DFT results

Formula, Symmetry, Functional, Energy of formation [eV/atom]
AgCu3Ni2Ge2S8, #3, DFT-r2SCAN, -0.39
TiNb3PS5, #4, DFT-r2SCAN, -1.33